Simulation summary

tetragonal SrCuSe2 in P4/mmm, No. 123 by HSE06 -> density of states within about 0.2 eV of the Fermi level 0.204 states/eV per atom, mean Fermi velocity 10.48 10⁵ m/s
monoclinic TaPt2S4Te2 in C2/m, No. 12, (001)-plane biaxial strain: +4.5% by PBEsol -> density of states within about 0.2 eV of the Fermi level 0.529 states/eV per atom, energy relative to the unstrained cell 35.17 meV/atom, mean in-plane stress, positive in tension 5.664 GPa
Ba2PdNiSb2 in P-6m2, +2.4% biaxial strain in the (0001) plane, other dimensions held by PBEsol -> density of states within about 0.2 eV of the Fermi level 0.940 states/eV per atom, spin polarisation near the Fermi level -19.23 %, largest spin moment on one atom 0.287 μB, energy relative to the unstrained cell 15.91 meV/atom, mean in-plane stress, positive in tension 3.542 GPa
orthorhombic Zr4CoGa3 in Pmm2, No. 25 by LDA -> density of states within about 0.2 eV of the Fermi level 0.722 states/eV per atom
trigonal CaInVF6 in P312, No. 149, +1% strain applied along the [0001] axis by BLYP -> density of states within about 0.2 eV of the Fermi level 0.917 states/eV per atom, spin polarisation near the Fermi level 100 %, largest spin moment on one atom 1.829 μB
hexagonal InTa3Bi5 in P6/mmm, No. 191, (10-10)-plane biaxial strain: -3% by LDA -> density of states within about 0.2 eV of the Fermi level 0.525 states/eV per atom
TaRh in P21/m by r2SCAN -> density of states within about 0.2 eV of the Fermi level 0.619 states/eV per atom, mean Fermi velocity 4.952 10⁵ m/s, shear modulus (Hill average) 81.97 GPa, Young's modulus (Hill average) 221.2 GPa, Poisson's ratio (Hill average) 0.349, longitudinal speed of sound in a polycrystal 4.870 km/s
Ta4Pd3Au in Pm, +1% biaxial strain in the (100) plane, other dimensions held by r²SCAN+SOC -> density of states within about 0.2 eV of the Fermi level 0.629 states/eV per atom
rhombohedral Pb2Se3 in R-3c, No. 167, (0001)-plane biaxial strain: -0.5% by HSE06 -> density of states within about 0.2 eV of the Fermi level 0.648 states/eV per atom
VCu in P4/mmm, on the lattice of VPt by PBEsol -> density of states within about 0.2 eV of the Fermi level 1.354 states/eV per atom, mean Fermi velocity 3.195 10⁵ m/s
MgLaIrGe2 in I-4m2 by r2SCAN -> density of states within about 0.2 eV of the Fermi level 0.429 states/eV per atom
orthorhombic Ti5Pt in Cmmm, No. 65, +3% strain applied along the [010] axis by v2-sregTM -> density of states within about 0.2 eV of the Fermi level 1.172 states/eV per atom
TaRhNi4 in F-43m, +2% biaxial strain in the (111) plane, other dimensions held by PBEsol -> density of states within about 0.2 eV of the Fermi level 1.181 states/eV per atom, energy relative to the unstrained cell 16.98 meV/atom, mean in-plane stress, positive in tension 10.81 GPa
monoclinic Fe2Pt2PdNi2 in C2/m, No. 12 by r2SCAN -> density of states within about 0.2 eV of the Fermi level 0.745 states/eV per atom, spin polarisation near the Fermi level -66.27 %, largest spin moment on one atom 3.152 μB
hexagonal Sc3Cu2Ag3 in P-62m, No. 189 by r2SCAN -> density of states within about 0.2 eV of the Fermi level 0.575 states/eV per atom, shear modulus (Hill average) 37.25 GPa, Young's modulus (Hill average) 98.41 GPa, elastic constant C11 155.3 GPa, elastic constant C12 69.58 GPa, elastic constant C13 68.25 GPa
orthorhombic Y2ScIrAl3Sn2 in Amm2, No. 38 by PBEsol -> density of states within about 0.2 eV of the Fermi level 0.269 states/eV per atom, shear modulus (Hill average) 62.95 GPa, Young's modulus (Hill average) 153.8 GPa, Poisson's ratio (Hill average) 0.222, longitudinal speed of sound in a polycrystal 5.172 km/s, transverse speed of sound in a polycrystal 3.091 km/s